First-principles data

crystal  space group  theory  result
Pt3Ga2Sb  Cmcm, orthorhombic  r²SCAN  plasma frequency 5.54 eV; rms Fermi velocity 7.47 ×10⁵ m/s; resistivity times mean free path 13.2 ×10⁻¹⁶ Ω m²; lowest plasma frequency 5.05 eV; highest plasma frequency 6.09 eV; resistivity times mean free path along best axis 10.9 ×10⁻¹⁶ Ω m²
Sr3AcMn2O8  Amm2  HSE06  calculated band gap 0.0 eV
MoMn2P12  C2/c, monoclinic  r²SCAN  elastic constant (C44) 120 GPa; elastic constant (C55) 152 GPa; elastic constant (C66) 134 GPa; elastic constant (C15) 10.4 GPa; elastic constant (C25) 10.4 GPa; elastic constant (C35) -8.6 GPa
Sc6C2O2N  C2/m, monoclinic  r²SCAN  states at the Fermi level per eV per atom of its element (Sc 3d) 0.36; states at the Fermi level per eV per atom of its element (C 2p) 0.036; states at the Fermi level per eV per atom of its element (O 2p) 0.023; states at the Fermi level per eV per atom of its element (N 2p) 0.017
YPd8Ag2  C2/m, monoclinic  r²SCAN  mean Bader basin volume (Y) 12.8 Å³; mean Bader basin volume (Pd) 16.7 Å³; mean Bader basin volume (Ag) 15.6 Å³
Ca3CuGa3Si2  P-62m, hexagonal  r²SCAN  electrons per atom (filled shells, Cu 3d) 9.7; band centre from the Fermi level (filled shells, Cu 3d) -3.26 eV; electrons per atom (filled shells, Ga 4s) 1.3; band centre from the Fermi level (filled shells, Ga 4s) -6.34 eV; electrons per atom (filled shells, Ga 4p) 2.5; band centre from the Fermi level (filled shells, Ga 4p) -3.07 eV
Fe3PdP8  P2/m, monoclinic  r²SCAN  log moment slope with log volume 2.30; hydrostatic bulk modulus 162 GPa
C11H12Cl2  P-1  r2SCAN+rVV10  electron density of states mass 4.1 m_e; effective density of conduction states at 300 K 2.1e+20 per cm³; distance to the next conduction band 0.09 eV; hole mass 2.9 m_e; hole density of states mass 3.9 m_e; effective density of valence states at 300 K 1.9e+20 per cm³